{"formula": "half-Heusler NiTiGe", "sg": "F-43m", "case": "(110) facet, 11.9 Å film", "xc": "HSE06", "VBM depth below vacuum [eV]": 4.32}
{"formula": "MgC2 (magnesium acetylide)", "case": "(110) film, about 14 Å thick", "xc": "HSE06", "VBM depth below vacuum [eV]": 7.25}